Calculations on Na2CdPbO4 (I-42m) with DFT (PBEsol) yield a frequency of the lowest Γ-point optical mode (negative values denote imaginary frequencies) of 78.38 cm^-1.

Calculations on Ba2GaSi (Amm2) with SevenNet-0 (machine-learned potential) (remark: without LO-TO splitting) yield a highest-frequency Γ mode without LO–TO splitting of 186 cm^-1.